Calculated properties

Crystal  Space group  Case  Method  Remark  Static dielectric constant
rhombohedral Sr2NF  #166  -  DFT-PBEsol  -  24.7
rhombohedral Sc2ZnSnO6  #146  uniaxially strained by +2% along [0001]  DFT-PBEsol  -  18.9
GaBP2  Cm  -  DFT-r2SCAN  -  10.6
orthorhombic Cu2SiS2Te  #44  P = 8 GPa  DFT-r2SCAN  doubtful  10.5
Rb2K2BeAsP  R3m  -1% uniaxial strain along [11-20]  DFT-PBEsol  doubtful  8.5
rhombohedral Sc2S3  #148  P = 2 GPa  DFT-PBEsol  -  20.3
tetragonal ZnIn2Se4  #111  -  DFT-PBEsol  doubtful  11.9
tetragonal LiAlS2  #122  -  DFT-r2SCAN  -  6.4